DFT results

LDA on r2SCAN+rVV10 geometries predicts that a Pca2_1 HfO₂ (111) slab in vacuum (6 cation layers) (polar axis along c, 1×2 cell, OH⁻ added to the positive face and H⁺ to the negative face, 2 of each per 90 Å² cell) (remark: not checked against measurements; sensitive to the arrangement of H) has an E_vac at the face with positive polarisation charge referenced to E_vac at the face with negative polarisation charge of 0.31 eV.